DFT results

formula; symmetry; functional; remark; mixing energy relative to SrBi2O4 and BaBi2O4 in the C2/m structure [meV/atom]
BaBi4O8Sr; Cm; LDA; doubtful: it includes the strain energy of another functional's geometry; 3.704